DFT results

DFT-PBEsol predicts that a neutral I vacancy in Mg2AsI in P3m1 (-0.75% biaxial strain in the (0001) plane of the ordered structure, 36-atom supercell, referenced to the pure elements) has a formation enthalpy of 3.37 eV.

DFT-PBEsol gives YInZn2Si2N6 in P1 (remark: doubtful) a directionally averaged hole effective mass (harmonic mean) of 1.413 mₑ.